BeZnGe2As4 [I-4, no. 82], +2.25% shear strain between [100] and [001]; r2SCAN; energy difference ΔE with respect to the unstrained lattice: 2.112 meV atom⁻¹; τ_shear: 1.424 GPa
Ga4PAs2Sb [I-4], -2% uniaxial strain along [110]; r2SCAN; energy difference ΔE with respect to the unstrained lattice: 3.595 meV atom⁻¹; σ (uniaxial, tension positive): -2.481 GPa
HfAg5 [P4/mmm, no. 123], +2% biaxial strain in the (001) plane; PBEsol (remark: doubtful); energy difference ΔE with respect to the unstrained lattice: 3.477 meV atom⁻¹
c-BN, -1% uniaxial strain along [001]; PBEsol; energy difference ΔE with respect to the unstrained lattice: 1.399 meV atom⁻¹; σ (uniaxial, tension positive): -7.217 GPa
Li2O [Fm-3m, no. 225], +4.5% uniaxial strain along [001], other dimensions held; r2SCAN; energy difference ΔE with respect to the unstrained lattice: 10.59 meV atom⁻¹; σ (uniaxial, tension positive): 9.284 GPa
Ba2CuNiO4 [C2/m, no. 12], -3% biaxial strain in the (001) plane, other dimensions held; SevenNet-l3i5+D3(BJ) (machine-learned potential); energy difference ΔE with respect to the unstrained lattice: 19.27 meV atom⁻¹; avg. in-plane stress (+ = tension): -7.003 GPa
ordered AlAs0.25Sb0.75 [P-4m2, no. 115], +2% uniaxial strain along [100], other dimensions held; LDA; energy difference ΔE with respect to the unstrained lattice: 3.654 meV atom⁻¹; σ (uniaxial, tension positive): 2.114 GPa
Cs2MoO2S2 [C2/c], -2.4% biaxial strain in the (001) plane; vdW-DF; energy difference ΔE with respect to the unstrained lattice: 4.460 meV atom⁻¹; avg. in-plane stress (+ = tension): -1.042 GPa
AlBAs2 [P-4m2, no. 115], +0.8% uniaxial strain along [001]; PBEsol; energy difference ΔE with respect to the unstrained lattice: 0.535 meV atom⁻¹; σ (uniaxial, tension positive): 1.224 GPa
Mg6SeTe5 [R3], +3% biaxial strain in the (10-10) plane, other dimensions held; BEEF-vdW; energy difference ΔE with respect to the unstrained lattice: 14.03 meV atom⁻¹; avg. in-plane stress (+ = tension): 2.130 GPa
alpha-cristobalite GeO2 [P41212], +1% biaxial strain in the (110) plane; r2SCAN+D3(BJ)-ATM; energy difference ΔE with respect to the unstrained lattice: 0.399 meV atom⁻¹; avg. in-plane stress (+ = tension): 0.446 GPa
Ga2BAs3 [I-4m2], +3% biaxial strain in the (001) plane; PBEsol; energy difference ΔE with respect to the unstrained lattice: 14.72 meV atom⁻¹; avg. in-plane stress (+ = tension): 4.050 GPa